Calculated properties

rhombohedral LuBr [R-3m, #166] by r²SCAN+rVV10 -> formation energy -1.3 eV per atom
tetragonal Zn2SeCl2 [I-4m2, #119] by r²SCAN+D4 -> formation energy -1.2 eV per atom
monoclinic Nb2NaS4 [P2/m, #10] by r²SCAN+rVV10 -> formation energy -1.3 eV per atom
AcGaO [Cmcm] by r²SCAN+rVV10 -> magnetization M 0.0 μB per atom
NiCr2Se4 [C2/m] by r2SCAN meta-GGA -> magnetization M 0.0 μB per atom
Tl2PbSe2 [P-3m1] by r²SCAN+rVV10 -> calculated energy gap of a single layer in vacuum 1.05 eV
monoclinic TaLiSiO5 [P21/c, #14] by r²SCAN+rVV10 -> formation energy -3.0 eV per atom
hexagonal Sn2Ca [P63mc, #186] by r2SCAN meta-GGA -> mass density 4.98 g cm⁻³, E_compound − E_competing phases 21 meV per atom, E_coh per atom 3.40 eV per atom, density of states at the Fermi level 0.08 per eV per atom